Simulation summary

Within mBEEF, Ce4Ba3O9 [R3, No. 146] is found to have a magnetization M of 0.25 μB per atom.
Fe3Si [Fm-3m] was studied in HSE, where its magnetization M equals 2.07 μB per atom. In experiments on it, the saturation moment per atom is 1.15 μB (D0_3, polycrystal, 300 K, MPMS magnetometry).